Simulation summary

r²SCAN predicts that NaCrSe2 [R-3m] has a largest spin moment on one atom of 2.932 μB. Experimentally, it has an ordered moment of 2.36 μB (for Cr, powder neutron diffraction). GGA-PBEsol predicts that nickel metaborate [C2/c] (moments aligned ↑↑↓↓) has a largest spin moment on one atom of 1.583 μB and an energy relative to the parallel start of -0.200 meV per Ni atom.